Calculated properties

According to CHGNet 0.3.0 (machine-learned potential), β-silicon nitride (initial symmetry P63/m) has an energy relative to the I-43d structure of -79.01 meV/atom.